Q: What does DFT (PBE) give for CdZrCSe (P3m1) (+1% axial strain in the [0001] direction)?
A: The lowest zone-center optical phonon frequency (negative if imaginary) is 72.39 1/cm.

Task: estimate the DFT (PBE) result for LaB₆ (lanthanum boride) (Pm3̄m) (with the lattice vectors of CaB₆).
Answer: lowest zone-center optical phonon frequency (negative if imaginary) 182.8 1/cm

Q: What does DFT (PBEsol) give for defect chalcopyrite CdIn2Te4 (I-4) (-0.8% uniaxial strain along [001])?
A: The lowest zone-center optical phonon frequency (negative if imaginary) is 45.24 1/cm.

Task: estimate the r2SCAN+D3(BJ) result for rutile SnO₂ (P4₂/mnm) ((110) plane strained biaxially by +2.4%, remaining dimensions unchanged).
Answer: lowest zone-center optical phonon frequency (negative if imaginary) 141.9 1/cm